| Compound | Theory | Remark | Result |
|---|---|---|---|
| CH₃ at an selenium site in freestanding monolayer 2H-WSe₂ | dielectric-dependent range-separated hybrid r2SCAN | - | most stable charge with Fermi level in mid gap 1 e; highest stable charge 1 e; lowest stable charge -1 e |
| Si on Mo's site in free-standing monolayer 2H-MoSe2 | hybrid DFT (HSE06) | a charge is only barely stable | most stable charge with Fermi level in mid gap 0.00 e; highest stable charge 1 e; lowest stable charge -2 e |
| Ni-for-W substitution in a freestanding 2H-phase WS₂ monolayer | hybrid DFT (HSE06) | - | most stable charge with Fermi level in mid gap 0.00 e; highest stable charge 1 e; lowest stable charge -1 e |
| O-for-S substitution in a freestanding 2H-phase MoS₂ monolayer | hybrid DFT (HSE06) | - | most stable charge with Fermi level in mid gap 0.00 e; only stable charge 0.00 e |